| compound | symmetry | case | theory | remark | segregation energy per Ni atom from the bulk to the relaxed fracture surface (negative for an embrittler) [eV] | relative shift of the relaxed separation work from the pure-crystal value [%] |
|---|---|---|---|---|---|---|
| rhodium metal | Fm3̄m | (111) cleavage through a layer of substitutional Ni on Rh sites, Ni areal density 4.0 nm⁻², i.e. 1 per 4 in-plane primitive cells, uncharged cell, interlayer spacing 2.19 Å at the cut | r²SCAN | this method missed its lab check; r2SCAN probably overstates the clean faces' magnetism | -0.14 | -2.0 |